Calculated properties

gas-phase reaction MgMe2 + NH3 → MgMe(NH2) + CH4 | transition-state theory on ωB97M-V//PBE0-D3(BJ) (remark: not checked against measurements; the barrier from the reactants' complex may be much higher) | common logarithm of the pseudo-unimolecular rate constant in s⁻¹ at 200 °C with the co-reactant at 100 Pa 1.3 | common logarithm of the pseudo-unimolecular rate constant in s⁻¹ at 300 °C with the co-reactant at 100 Pa 1.7 | common logarithm of the pseudo-unimolecular rate constant in s⁻¹ at 400 °C with the co-reactant at 100 Pa 2.0